formula, space group, theory, formation enthalpy [eV per atom]
Ta₂ZrC₃, "I4/mmm, no. 139", rSCAN, -0.86
Ga₃BP₄, "P4̄3m, no. 215", PET-OMat-S (machine-learned potential), -0.29